DFT results

[r2SCAN] scandium bismuth selenide ScBiSe (P4/nmm): volume = 25.7 Å³/atom
[r2SCAN+rVV10] Ta-Ni compound TaNi5 (C2/m): volume = 11.4 Å³/atom